Calculated properties

[r²SCAN] ψ-Au3In2: density of states within about 0.2 eV of the Fermi level = 0.265 states/eV per atom
[HSE06] chromium diboride (CrB2) [R-3m], +2.4% biaxial strain in the (10-10) plane: density of states within about 0.2 eV of the Fermi level = 0.213 states/eV per atom
[r²SCAN-L] Pd3Cd [Pm-3m]: density of states within about 0.2 eV of the Fermi level = 0.996 states/eV per atom
[r²SCAN] CuPt4Ni3 [I4/mmm]: density of states within about 0.2 eV of the Fermi level = 0.836 states/eV per atom, spin polarisation near the Fermi level = -56.21 %, shear modulus (Hill average) = 91.86 GPa, Young's modulus (Hill average) = 242.9 GPa, elastic constant C11 = 327.1 GPa, elastic constant C12 = 181.9 GPa
[r²SCAN] Mo2Cu3Ni3 [P-6m2]: density of states within about 0.2 eV of the Fermi level = 1.238 states/eV per atom
[r²SCAN] Ta2Nb2CN3 [Cm], -2% uniaxial strain along [100]: density of states within about 0.2 eV of the Fermi level = 0.309 states/eV per atom, energy relative to the unstrained cell = 7.523 meV/atom, uniaxial stress, positive in tension = -11.14 GPa
[r²SCAN] Ba2Cu2AsSbF2 [P4mm], -2.4% biaxial strain in the (001) plane: density of states within about 0.2 eV of the Fermi level = 0.387 states/eV per atom, mean in-plane stress, positive in tension = -1.917 GPa
[TASK] RbOsOBr4 [C2/m], on the lattice of KOsOBr4 (remark: doubtful: the average over energy may be far from the value at the Fermi level itself, and can even change the other way): density of states within about 0.2 eV of the Fermi level = 0.828 states/eV per atom
[GGA-PBEsol] NbRhCo4 [F-43m], spins tetrahedral: density of states within about 0.2 eV of the Fermi level = 2.278 states/eV per atom, largest spin moment on one atom = 0.031 μB
[vdW-DF] Ta6Te3S [Amm2], at 2 GPa (remark: doubtful): density of states within about 0.2 eV of the Fermi level = 0.608 states/eV per atom
[r²SCAN+D3(BJ)] TiPt2S2Se4 [P-3m1], +1% biaxial strain in the (0001) plane: density of states within about 0.2 eV of the Fermi level = 0.279 states/eV per atom, energy relative to the unstrained cell = 2.026 meV/atom, mean in-plane stress, positive in tension = 1.586 GPa
[GGA-PBEsol] FeRh2Al3 [P4/mmm], +5.4% shear strain between [100] and [001]: density of states within about 0.2 eV of the Fermi level = 0.548 states/eV per atom, energy relative to the unstrained cell = 14.73 meV/atom, shear stress = 6.986 GPa
[GGA-PBEsol] NiZrGeAs [P4/nmm]: density of states within about 0.2 eV of the Fermi level = 0.765 states/eV per atom, spin polarisation near the Fermi level = -15.91 %, largest spin moment on one atom = 0.117 μB
[GGA-PBEsol] LaCe2In2 [Imm2], +0.8% uniaxial strain along [100]: density of states within about 0.2 eV of the Fermi level = 2.486 states/eV per atom, spin polarisation near the Fermi level = 60.66 %, largest spin moment on one atom = 0.664 μB, energy relative to the unstrained cell = 0.198 meV/atom, uniaxial stress, positive in tension = 0.169 GPa
[SCAN+rVV10] AlPt [P4/mmm]: density of states within about 0.2 eV of the Fermi level = 0.312 states/eV per atom, mean Fermi velocity = 10.56 10⁵ m/s
[MS2] Li7Cu [Pmmm]: density of states within about 0.2 eV of the Fermi level = 0.397 states/eV per atom